DFT results

AlGa2PO7 [Cm] / r2SCAN meta-GGA / volume 10.7 Å³/atom
Sr2Y2AgAuSe6 [Amm2] / DFT (PBEsol) / volume 24.5 Å³/atom
cubic SrZrRhAl [F-43m] / WC / computed band gap 0.50 eV
monoclinic SrAg₂GaSn [C2] / DFT (PBEsol) (remark: doubtful: it relaxed to a cell whose proportions differ from the given one's by over 8%) / volume 22.8 Å³/atom
hexagonal YNiGa [P6₃/mmc] / PET-OMat-S (machine-learned potential) / shear modulus (Hill average) 31.21 GPa / Young's modulus (Hill average) 83.70 GPa / elastic constant C11 149.8 GPa / elastic constant C12 94.53 GPa / elastic constant C13 61.56 GPa / elastic constant C33 94.72 GPa
hexagonal LuIr [P6₃/mmc], +2.4% uniaxial strain along [0001] / AM05 / computed band gap 0.00 eV
RbPbTlBr6 [P312] / evGW0@r2SCAN / computed smallest direct gap 3.890 eV
tetragonal silver cadmium iodide (Ag₂CdI₄) [P-42m] / PET-OMat-S (machine-learned potential) / lowest optical phonon at the zone centre (negative if imaginary) 27.66 cm⁻¹
tetragonal MgCu₂SiTe₄ [I-42m] / DFT (PBEsol) / hole mass (harmonic mean over directions) 0.199 m_e / shear modulus (Hill average) 20.62 GPa / Young's modulus (Hill average) 54.89 GPa / elastic constant C11 72.66 GPa / elastic constant C12 47.33 GPa
rhombohedral NbBSe [R-3m], +1.5% uniaxial strain along [1-100], other dimensions held / r2SCAN+D3(BJ) (remark: without LO-TO splitting) / highest zone-center phonon 664 cm-1
orthorhombic ZrTiHf₂O₈ [Immm] / r2SCAN meta-GGA (remark: without LO-TO splitting) / highest zone-center phonon 802 cm-1
trigonal KLiZnO₂ [P3m1] / PET-OMAD-S (machine-learned potential) / volume 12.5 Å³/atom